Calculated properties

We ran harmonic transition-state theory on r2SCAN+rVV10//rev-vdW-DF2 on CH₃CH₂I(ads) → CH₂CH₂I(ads) + H(ads) on Ru(0001) with 1.3 nm⁻² of preadsorbed 2,4-dimethylpentadienyl (1.59 nm² cell, dmpd: 2,4-dimethylpentadienyl) (remark: the same calculation in rev-vdW-DF2 missed its lab check on clean surfaces' barriers; any barrier to entering the layer is left out; the saddle is mainly another motion than the bond's breaking; may be too fast, as any rise to the separated fragments isn't counted; a reactant or product has no intact minimum; further bonds break past the saddle) and found that its log10(reaction probability per collision from the gas) at 300 °C, site blocking by the layer ignored is 0.0.
When the reaction Rh(cod)(Cp)* → Rh(cyclo[CCH2CH2CHCHCH2CH2CH])(Cp)* + H* on Rh(211) precovered with 1.1 (Cp) per nm² (1.78 nm² cell, cod: 1,5-cyclooctadiene) is calculated with harmonic transition-state theory on r2SCAN+rVV10//rev-vdW-DF2 (remark: the same calculation in rev-vdW-DF2 missed its lab check on clean surfaces' barriers; the slab's lower magnetic state isn't used; may be too fast, as any rise to the separated fragments isn't counted), the log10(reaction probability per collision from the gas) at 300 °C, site blocking by the layer ignored is 0.0.